Simulation summary

V2ScB6 (P6/mmm, hexagonal), P6/mmm order with 42% unlike pairs / hybrid DFT (HSE06) (remark: doubtful: it includes the strain energy of another functional's geometry) / E_rel (reference: P6/mmm ordering, 50% unlike pairs): -18.75 meV/atom